DFT results

When the AlGaSb₂(001)/purple plague interface is calculated with r2SCAN with HSE06 band edges (remark: this method failed a lab check: a barrier's change between two contacts on one III–V crystal; this method failed a lab check: a barrier's change between two nitrides or other such compounds on Si or Ge), the electron barrier is 0.42 eV and the hole barrier is 0.43 eV.

We ran r2SCAN+rVV10 on a film of tungsten disilicide (110) [I4/mmm] on gallium(III) selenide (010) [Cc] (remark: this method failed a lab check: work of separation) and found that its work of separation is 1.19 J/m².

When vanadium(110)/single-layer molybdenum diselenide is calculated with r2SCAN+rVV10, the unrelaxed work of separation is 1.844 J/m², the spacing is 2.251 Å, the work function of the contact is 4.924 eV and the change of vacuum level on adding the sheet is -0.357 eV.

When titanium nitride (001) in contact with MnP-type nickel monosilicide (111) is calculated with r2SCAN+rVV10, the work of separation is 1.94 J/m², the work of adhesion (at most twice the metal's surface energy) is 1.94 J/m², the contact angle is 85 degrees and the spacing is 1.74 Å.

We ran r2SCAN+rVV10 on a film of AuZn(100) [Pm3̄m] on cadmium sulfide (112̄0) [P6₃mc] and found that its shortest distance across is 2.27 Å and its interface dipole is -0.75 eV.

We ran HSE06+SOC on the junction between CdS₀.₅₆₂₅Te₀.₄₃₇₅ and MgSe₀.₅₆₂₅Te₀.₄₃₇₅, pseudomorphic on ZnTe(001) and found that its electron barrier from the first layer into the second is 1.157 eV, its hole barrier from the first layer into the second is 0.385 eV, its theoretical first layer's gap is 1.293 eV and its theoretical second layer's gap is 2.835 eV.

When a film of tungsten mononitride (101̄2) [P6̄m2] on copper cadmium tin sulfide (001) [I4̄2m] is calculated with r2SCAN+rVV10 (remark: this method failed a lab check: work of separation), the work of separation is 2.79 J/m².

We ran r2SCAN+rVV10 on copper(111) in contact with W-terminated CuAl2-type ditungsten boride (001) and found that its work of separation is 4.27 J/m², its work of adhesion (at most twice the metal's surface energy) is 3.71 J/m², its contact angle is 0 degrees and its spacing is 2.16 Å.

When the amorphous La₀.₇P₀.₃O₁.₈/gallium nitride heterojunction is calculated with dielectric-dependent PBE0 (remark: a learned potential made the glass), the theoretical insulator gap is 6.261 eV.

We ran r2SCAN+rVV10 on titanium diselenide/single-layer tin diselenide and found that its unrelaxed work of separation is 0.241 J/m², its spacing is 3.43 Å, its work function of the contact is 5.518 eV and its change of vacuum level on adding the sheet is -0.102 eV.

When a film of ScAlN₂(110) [Pmc2₁] [wurtzite (10-10)] on SiC₂N₄(110) [Pn3̄m] is calculated with r2SCAN+rVV10, the work of separation is 0.85 J/m², the shortest distance across is 1.93 Å and the interface dipole is -0.97 eV.

We ran r2SCAN on the 4H-SiC(0001̄)/TaRh₃ interface and found that its interface energy is 0.86 J/m².

When P63/mmc C(0001) on Fm-3m RbF(100) is calculated with r2SCAN+rVV10 (remark: this method failed a lab check: work of separation), the work of separation is 0.27 J/m².

We ran r2SCAN+rVV10 with HSE06 band edges on gallium(010) in contact with silica(0001) (quartz type) and found that its electron barrier is 2.67 eV.

When the junction between β-Al₀.₇₅Ga₁.₂₅O₃ and β-Al₁.₂₅Ga₀.₇₅O₃, pseudomorphic on β-Ga₂O₃(010) is calculated with a dielectric-dependent hybrid+SOC, the electron barrier from the first layer into the second is 0.517 eV, the theoretical first layer's gap is 5.781 eV and the theoretical second layer's gap is 6.367 eV.

We ran r2SCAN+rVV10 on a film of barium orthostannate (001) [I4/mmm] on zinc telluride (110) [F4̄3m] and found that its work of separation is 0.49 J/m², its shortest distance across is 1.86 Å and its interface dipole is -2.92 eV.

We ran r2SCAN+rVV10 with HSE06 band edges on germanium dioxide (110) [P4₂/mnm] on a cadmium selenide (110) [F4̄3m] substrate and found that its valence offset (film less substrate) is -2.13 eV and its conduction offset (film less substrate) is 0.23 eV.

When Al0.375Ga0.625N/In0.125Al0.875N on GaN(10−10) is calculated with HSE06+SOC, the electron barrier from the first layer into the second is 0.152 eV, the theoretical first layer's gap is 3.818 eV and the theoretical second layer's gap is 4.139 eV.

We ran r2SCAN with HSE06 band edges on the β-Ga₂O₃(100)/lutetium interface (remark: this method failed its lab check) and found that its electron barrier is -0.11 eV and its hole barrier is 4.29 eV.

When Ir(001) on BN(110) (zinc blende structure) is calculated with r2SCAN+rVV10, the spacing is 1.87 Å.

When Ca0.5Pb0.5ZrO3/Sr0.5Ca0.5Zr0.75Ti0.25O3 on Sr0.5Ca0.5Zr0.75Ti0.25O3(001) is calculated with a dielectric-dependent hybrid+SOC (remark: this method failed a lab check: barrier for electrons), the electron barrier from the first layer into the second is -0.808 eV.

When P-3m1 MgI2(0001) on F-43m AlAs(111)A is calculated with r2SCAN+rVV10, the work of separation is 0.29 J/m², the shortest distance across is 3.36 Å and the interface dipole is -0.70 eV.

When S_Si substitutional defect at the Si(001)-SiO₂ interface, graded-interface model (1.69×10¹⁴ per cm²) is calculated with r2SCAN (remark: another sort of site lies lower; energies inside the oxide are probably several eV too high; a lone dopant may differ; an idealized interface; this method failed its lab check), the energy relative to the main interface site (in place of Si, in the interior of SiO2) is 8.31 eV and the energy relative to the main interface site (in place of O, in the interior of SiO2) is -1.26 eV.

When Pm-3m PdCu3(100) on P4/nmm BaHfN2(001) is calculated with r2SCAN+rVV10 (remark: this method failed a lab check: work of separation), the work of separation is 1.20 J/m².